Simulation summary

According to r2SCAN, YbZnPb intermetallic (space group No. 186) has a bulk modulus K of 52 GPa. At the r2SCAN+rVV10 level, LaY<sub>2</sub>Sb<sub>3</sub> (lanthanum yttrium antimonide) (space group No. 164) shows a bulk modulus K of 63 GPa.